{"formula": "RaTe", "sg": "Fm-3m", "case": "(110) surface, 12.6 Å film", "xc": "N12-SX", "calculated E_g [eV]": 2.09}
{"formula": "In5AlP4Sb2", "sg": "P3m1, no. 156", "case": "Sb-site S (S(Sb)) (site 1 of 2), 1 out of 6", "xc": "r2SCAN+D3(BJ)-ATM", "net spin magnetic moment per cell [μ_B]": 0.998, "max. atomic spin moment m_s [μ_B]": 0.195}
{"formula": "CaLa2ZrO6", "sg": "R3, no. 146", "case": "La-site Ce (Ce(La)) (site 2 of 2), 1 out of 6", "xc": "DFT (r2SCAN)", "substitution energy E_sub [eV]": 0.17}
{"formula": "Ba2RuZnN", "sg": "P4/mmm, no. 123", "case": "N-site F (F(N)), 1 out of 6", "xc": "DFT (PBEsol)", "substitution energy E_sub [eV]": -1.93}
{"formula": "ordered NpAs0.75P0.25", "sg": "Im-3m, no. 229", "xc": "LDA (VWN)", "remark": "doubtful: it includes the strain energy of another functional's geometry", "E_mix (ref. NpAs and NpP, both Pm-3m) [meV atom⁻¹]": 11.94}
{"formula": "LaZnAsN", "sg": "P6_3mc, no. 186", "case": "neutral N monovacancy (V(N)), supercell size: 32 atoms", "xc": "N12", "density of states within about 0.4 eV of the Fermi energy [states/eV per atom]": 0.651}
{"formula": "MgZn5Te6", "sg": "P3m1, no. 156", "case": "Zn-site Au (Au(Zn)) (site 2 of 5), 1 out of 15", "xc": "PBEsol+D3(BJ)", "remark": "doubtful: it includes the strain energy of another functional's geometry", "substitution energy E_sub [eV]": 1.37}
{"formula": "Pt3Ni4", "sg": "R-3m", "case": "(11-20) surface, 5.3 Å film", "xc": "DFT (PBEsol)", "E_vac − E_F [eV]": 5.06}
{"formula": "SrPdP", "sg": "P-6m2, no. 187", "xc": "SCAN+rVV10", "remark": "doubtful", "density of states within about 0.4 eV of the Fermi energy [states/eV per atom]": 0.423}
{"formula": "MgCdZnTe3 (010)", "sg": "Cm, no. 8", "case": "film thickness 4.5 Å", "xc": "HISS+SOC", "electron affinity (EA) [eV]": 2.86}
{"formula": "PtBiSe", "sg": "P2_13, no. 198", "xc": "r2SCAN+SOC", "density of states within about 0.4 eV of the Fermi energy [states/eV per atom]": 0.436}
{"formula": "InGa3Te3Se", "sg": "P3m1, no. 156", "case": "Se-site S (S(Se)), 1 out of 4", "xc": "r2SCAN+D3(BJ)", "calculated largest gap near E_F [eV]": 0.786, "calculated electronic gap between occupied and empty levels [eV]": 0.786}
{"formula": "TiCoNiZn", "sg": "I-4m2", "case": "(100) surface, 5.8 Å film", "xc": "DFT (PBEsol)", "density of states within about 0.2 eV of the Fermi energy [states/eV per atom]": 1.033}
{"formula": "diplatinum silicide", "sg": "P31m, no. 157", "case": "Pt-site Al (Al(Pt)) (11-fold site), 1 out of 18", "xc": "rev-vdW-DF2", "remark": "doubtful: it includes the strain energy of another functional's geometry", "substitution energy E_sub [eV]": -0.02}
{"formula": "Fe2PtAl3 (110)", "sg": "P4/mmm, no. 123", "case": "film thickness 8.2 Å", "xc": "SOGGA", "E_vac − E_F [eV]": 4.82}
{"formula": "Fe5B2", "sg": "Cmmm", "xc": "DFT (r2SCAN)", "average volume per atom [Å³ per atom]": 9.7}